When a (100)-oriented surface of K2NiF4-type Ba2ZrS4 (film 9.9 angstroms in thickness) is calculated with PBEsol, the average distance from each atom to its closest neighbor is 2.649 Å, the extent of the slab's atomic coordinates along the surface normal is 7.844 Å and the smallest interatomic separation is 2.384 Å. When an isolated sheet of 4Hb-tantalum diselenide (space group P6_3/mmc, hexagonal) (layer count 3) is calculated with PBE+D3(BJ), the average distance from each atom to its closest neighbor is 2.595 Å, the geometric thickness (center to center of the outermost atoms) is 15.60 Å and the average spacing between adjacent layers is 6.120 Å.